DFT results

| Compound | Space group | System | Method | Remark | Change in the work of rigid separation from the pure host value, per iridium atom [eV] | σ_max of the rigid traction–separation curve (estimated at the r²SCAN peak position) [GPa] | Relative shift of the maximum traction from the pure-crystal value, estimated at the opening of maximum traction in r2SCAN [%] |
|---|---|---|---|---|---|---|---|
| Mo (molybdenum) | No. 229 | (100) cleavage with Ir replacing Mo atoms at the fracture plane, 2.52 Ir atoms/nm² (1 per 4 primitive surface cells), charge-neutral supercell, cleaved between atomic layers 1.58 Å apart | PBEsol on rescaled r²SCAN geometries | not checked against measurements; may be of another magnetic state | -1.38 | 39.7 | -6.0 |